First-principles data

PtAgCuAl₉ in No. 99, substitutional Pb impurity at the Al site (Pb_Al) (site 9 of 9), 1 in 36
functional: r2SCAN+rVV10
substitutional energy: 1.5 eV

FeAlGe in No. 131
functional: r2SCAN+rVV10
electronic density of states near the Fermi level (within about 0.4 eV): 0.601 states/eV per atom

Ba₃Pt₇B₂ in No. 12, substitutional Ga impurity at the B site (Ga_B), 1 in 6
functional: r2SCAN+SOC
remark: doubtful: it includes the strain energy of another functional's geometry
substitutional energy: 0.2 eV

SrPdP (100) surface in No. 109, 8.4 Å film
functional: hybrid DFT (HSE06)
calculated energy band gap: 0.0 eV

InAgCu₆Ni₄Sn₄ in No. 12
functional: DFT (PBEsol)
remark: doubtful: the cell and its end members may not have kept one structure
ΔH_mix relative to AgCu₃Ni₂Sn₂ (R3̄m) and InCu₃Ni₂Sn₂ (R3̄m): 16.95 meV atom⁻¹

CdPbAsSb in No. 24
functional: PET-MAD-S 1.6 (machine-learned potential)
V/N: 33 Å^3/atom

KCuTe, (11-20) film, about 11 Å thick (on the ordered crystal's own axes), with Na for the outermost K
functional: DFT (LDA)
calculated minimum direct band gap: 1.433 eV

Zr₃Ta₃Al₂C₄ in No. 156, neutral missing Ta atom (v_Ta) (site 1 of 3), 36-atom cell, from the pure elements
functional: MS1
remark: doubtful: it includes the strain energy of another functional's geometry
formation energy: 3.9 eV

Cu₃In₂ (0001) surface in No. 164, 5.4 Å film
functional: SevenNet-0 (machine-learned potential)
E_surf: 0.5 J/m2

Zr3TiAs4 in P3m1, neutral As vacancy (site 1 of 4), 32-atom cell, from the pure elements
functional: r2SCAN+SOC
remark: doubtful: it includes the strain energy of another functional's geometry
formation energy: 3.8 eV

Ca₂LaZn₂Ga₂ in No. 166
functional: MACE-MPA-0 (machine-learned potential)
remark: without LO-TO splitting
highest Γ-point phonon frequency: 167 cm^-1

RbKMnF₆ (110) surface in No. 216, 11.8 Å film
functional: hybrid DFT (HSE06)
CBM depth below vacuum: 4.1 eV

MnCo₄ (110) surface in No. 87, 11.6 Å film
functional: HSE12
calculated energy band gap: 0.0 eV

Rb₅CoTeO₂ in No. 123
functional: DFT (r2SCAN)
cell parameter a: 5.682 Å
c: 9.176 Å

Fe₅CoNi₂ in No. 10, far pair
functional: HSEsol
remark: doubtful: it includes the strain energy of another functional's geometry
energy change ΔE on forming the pair from isolated defects: 0.104 eV

MgBi2O4 in C2/m, As substituting for O (next to 1 Bi and 2 Mg), 1 in 16
functional: mTASK
total spin moment ms of the cell: 0.997 Bohr magnetons
largest on-site spin moment: 0.384 Bohr magnetons

Y2RhAl8 in P4/mmm, neutral He interstitial, 33-atom cell
functional: DFT (PBEsol)
electronic density of states near the Fermi level (within about 0.4 eV): 0.284 states/eV per atom

GaB₂As₂Sb (100) surface in No. 44, 5.3 Å film
functional: DFT (LDA)
electron work function: 5.2 eV

WIr₃ in No. 59
functional: OFR2
electronic density of states near the Fermi level (within about 0.2 eV): 0.615 states/eV per atom

Mo₂O₂I₇Cl in No. 1
functional: r2SCAN+rVV10
remark: doubtful: the cell and its end members may not have kept one structure
ΔH_mix relative to MoOCl₄ (I4) and MoOI₄ (I4): 5.300 meV atom⁻¹

Mg₂ZnS₂Se (100) surface in No. 36, 6.0 Å film
functional: HISS
calculated energy band gap: 4.2 eV

Zr₄PN₂ in No. 63, neutral missing P atom (v_P), 28-atom cell
functional: DFT (r2SCAN)
average nearest-neighbor outward relaxation at the defect site: -0.066 Å
maximum displacement of a host atom from its unrelaxed position: 0.155 Å

Mn₃C₂ (0001) surface in No. 167, 6.6 Å film
functional: PBEsol+DMFT
calculated energy band gap: 0.0 eV

SrAuP in No. 198
functional: SevenNet-0 (machine-learned potential)
Hill-averaged shear modulus GH: 14.72 GPa
VRH Young's modulus: 40.39 GPa
second-order elastic constant C11: 66.96 GPa
second-order elastic constant C12: 45.24 GPa
second-order elastic constant C44: 18.06 GPa
ν_VRH: 0.372